Calculated properties

Q: What does r²SCAN give for tetragonal Ta$_4$HgBi$_2$ (space group I4/mmm)?
A: The formation energy is 0.01 eV/atom.

Task: estimate the HSE06 result for Li2AgAlAs2 (space group I-42d).
Answer: calculated band gap 1.67 eV

Q: What does HSE06 give for PbNd6O4(PO4)4 (space group P-1, #2)?
A: The electronic permittivity is 3.36, the lowest optical vibration at Γ is 37 cm⁻¹ and the highest vibration at Γ, with the longitudinal shift is 1178 cm⁻¹.

Task: estimate the r²SCAN result for orthorhombic InAl$_3$P$_4$ (space group Pmc2$_1$).
Answer: magnetic moment 0.00 μB/atom

Q: What does r²SCAN give for rhombohedral Ru$_2$Pt (space group R$\bar{3}$m)?
A: The shear modulus is 133 GPa and the Young's modulus is 348 GPa.

Q: What does r²SCAN give for Hf5N6 (space group P-3m1)?
A: The formation energy is -1.79 eV/atom.

Task: estimate the r²SCAN+rVV10 result for monoclinic MoTeSe (space group C2/m).
Answer: density 7.07 g/cm³, energy above competing phases 22 meV/atom, cohesive energy 4.24 eV/atom and states at Fermi level 0.25 per eV per atom

Q: What does r²SCAN give for monoclinic La$_2$YThN$_4$ (space group P2/m)?
A: The formation energy is -1.71 eV/atom.

Task: estimate the DD-r²SCANH with spin-orbit coupling result for orthorhombic RaHfS$_3$ (space group Pnma).
Answer: excess of the least direct gap over the band gap by DD-r2SCANH 0.03 eV

Task: estimate the r²SCAN result for rhombohedral Al$_4$SiCN$_4$ (space group R3m).
Answer: volume 10.4 Å³/atom

Task: estimate the r²SCAN result for tetragonal Hf$_2$NbN$_3$ (space group I4/mmm) (spin polarisation off).
Answer: density 11.99 g/cm³, cohesive energy 7.28 eV/atom and states at Fermi level 0.30 per eV per atom

Task: estimate the r²SCAN result for tetragonal WO$_3$ (space group P$\bar{4}$2$_1$m).
Answer: shear modulus 72 GPa and Young's modulus 185 GPa

Q: What does r²SCAN+rVV10 give for BaAl2ON2 (space group Pca21)?
A: The bulk modulus is 67 GPa.

Task: estimate the r²SCAN result for orthorhombic Ti$_3$VGa$_4$ (space group Pmma).
Answer: magnetic moment 0.00 μB/atom

Task: estimate the r²SCAN+rVV10 result for tetragonal Cd$_4$PS$_2$Cl (space group I$\bar{4}$).
Answer: formation energy -0.67 eV/atom

Q: What does r²SCAN give for orthorhombic Sr$_3$PdO$_4$ (space group Pmm2)?
A: The volume is 15.8 Å³/atom.

Q: What does r²SCANh give for monoclinic AgIn(SO$_4$)$_2$ (space group C2/m)?
A: The calculated least direct gap is 4.27 eV, the density is 4.25 g/cm³ and the energy above competing phases is 3 meV/atom.

Task: estimate the r²SCAN result for cubic Ni$_{20}$GaSn$_2$B$_6$ (space group Fm$\bar{3}$m).
Answer: volume 10.0 Å³/atom

Q: What does r²SCAN give for orthorhombic RbAu(OH)$_4$ (space group Amm2)?
A: The density is 4.90 g/cm³, the energy above competing phases is -39 meV/atom and the cohesive energy is 3.51 eV/atom.

Q: What does r²SCAN give for the (01$\bar{1}$2) trigonal Ba$_4$Ir$_2$O$_9$ surface (space group P$\bar{3}$m1)?
A: The adsorption energy of whole H2 in r2SCAN is -0.12 eV.

Task: estimate the a learned potential, on a structure that the potential relaxed and DFT didn't result for Ba3PtTe5 (space group P63/mcm).
Answer: volume by a learned potential, on a structure that it relaxed and DFT didn't 32.71 Å³ per atom, formation energy by a learned potential, on a structure that it relaxed and DFT didn't -1.321 eV per atom and energy above rivals by a learned potential, on a structure that it relaxed and DFT didn't 213 meV per atom

Q: What does r²SCAN give for MgRhP (space group Pnma)?
A: The calculated band gap is 0.00 eV.

Q: What does r²SCAN give for orthorhombic Na$_2$MgO$_2$ (space group Immm)?
A: The calculated band gap is 1.55 eV.

Q: What does r²SCAN give for monoclinic KV$_3$O$_8$ (space group P2$_1$/m)?
A: The density is 3.32 g/cm³, the energy above competing phases is -5 meV/atom and the cohesive energy is 5.66 eV/atom.